| crystal | symmetry | case | functional | remark | surface energy σ [J/m²] |
|---|---|---|---|---|---|
| rhombohedral PdGaO2(11-20) surface | R-3m | 4.4 Å thick film | PBEsol | - | 1.42 |
| rhombohedral Hf6Zn7(10-11) surface | R-3m | 4.4 Å thick film | vdW-DF2 | doubtful: it includes the strain energy of another functional's geometry | 1.63 |
| tetragonal HfV2WN2(110) surface | P4mm | 8.7 Å thick film | PBEsol | - | 2.04 |
| orthorhombic Ca3LaGe2(110) surface | Pmc2_1 | 12.7 Å thick film | PET-MAD-S 1.6 (machine-learned potential) | - | 0.99 |
| orthorhombic Hf2Ga2Al(100) surface | Fdd2 | 11.6 Å thick film | PET-OMAD-S (machine-learned potential) | - | 1.70 |
| rhombohedral RhPt4(10-11) surface | R-3m | 9.5 Å thick film | PET-OMAD-S (machine-learned potential) | - | 2.07 |
| monoclinic Mg2GaAl2(001) surface | P2/m | 6.9 Å thick film | MS-B86bl | - | 0.85 |
| orthorhombic CdZn2S3(100) surface | Imm2 | 5.8 Å thick film | r2SCAN+D4 | - | 0.64 |
| monoclinic Pd8AuSn2(110) surface | C2/m | 7.8 Å thick film | r2SCAN+rVV10 | - | 1.78 |
| tetragonal ZrTiPdIn(110) surface | P4mm | 6.4 Å thick film | PBEsol | - | 1.52 |
| monoclinic Pt10GeSi4(100) surface | C2/m | 10.2 Å thick film | SevenNet-l3i5 (machine-learned potential) | - | 1.17 |
| PdPtSb2 | P-3m1 | (10-10) surface, 3.6 Å film | HSE06 | doubtful: it includes the strain energy of another functional's geometry | 0.67 |